| Crystal | Space group | Case | Functional | Cleavage energy [J/m²] |
|---|---|---|---|---|
| beta-GaS | - | 2D form, 3 layers | PBE+D3(BJ) | 0.30 |
| 3R-TaS2 | R3m | sheet, 1 layer | PBE+D3(BJ) | 0.54 |
| trigonal SnSSe | P3m1 | 2D form, 1 layer | MACE-MPA-0+D3(BJ) (machine-learned potential) | 0.39 |
| monoclinic BiSb3Se4Te2 | Pm | 2D form, 2 layers | PET-OMAD-S+D3(BJ) (machine-learned potential) | 0.72 |